DFT results

ordered Hf0.5Zr0.5O2 (Pc), Sc on the Hf site (ScHf), polar orthorhombic phase, Hf and Zr in alternate (001) planes, charge 0, spin 1/2, about C1 symmetry, nucleus: Sc with 7 O at 2.11 to 2.32 Å, part of the defect, 2.16 Å from the atom with the most spin by DFT-HSE06 (remark: not checked against measurements; a lower, rearranged state exists) => quadrupole coupling eQVzz/h of ⁴⁵Sc 9.20 MHz, field-gradient asymmetry η 0.84
aluminum nitride (AlN), O–Sc complex (ON–ScAl), charge 0, spin 1/2, about C1 symmetry, nucleus: Sc with 3 N at 2.02 to 2.13 Å and 1 O at 2.14 Å, part of the defect and with the most spin by PBEsol on HSE06 geometries (remark: not checked against measurements) => quadrupole coupling eQVzz/h of ⁴⁵Sc 18.2 MHz
monoclinic hafnia, C–Sc complex (CO–ScHf), charge 0, spin 1/2, on the O site with 3 Hf at a mean 2.08 Å, about C1 symmetry, nucleus: Sc with 6 O at 2.11 to 2.22 Å and 1 C at 2.29 Å, part of the defect, 2.29 Å from the atom with the most spin by DD-PBE0 on HSE06 geometries (remark: not checked against measurements) => quadrupole coupling eQVzz/h of ⁴⁵Sc -8.86 MHz
monoclinic zirconium dioxide (P2_1/c), Al–Sc complex (AlZr–ScZr), charge -1, spin 1/2, about C1 symmetry, nucleus: Sc with 7 O at 2.06 to 2.37 Å, part of the defect, 2.37 Å from the atom with the most spin by DD-PBE0 on HSE06 geometries (remark: not checked against measurements; this charge is never the stable one) => quadrupole coupling eQVzz/h of ⁴⁵Sc -17.9 MHz
magnesia (MgO), Sc on the Mg site (ScMg), charge 0, spin 1/2, about D4h symmetry, nucleus: Sc with 6 O at 2.14 to 2.21 Å, part of the defect and with the most spin by DD-PBE0 on HSE06 geometries (remark: not checked against measurements) => quadrupole coupling eQVzz/h of ⁴⁵Sc -10.6 MHz